Calculated properties

With DFT-PBEsol, we obtain for Rh5Ni2 in I4/mmm, no. 139 (at 8 GPa) a N(E) within ~0.2 eV of EF of 1.514 states/eV per atom and a maximum atom-resolved spin moment of 0.000 μB. Calculations on cadmium indium sulfide (CdIn2S4) in R3m, no. 160 with CAM-B3LYP yield a computed Eg of 3.20 eV. Experimentally, CdIn2S4 (Fd-3m) has a band gap of 2.28 eV (300 K, indirect, absorption).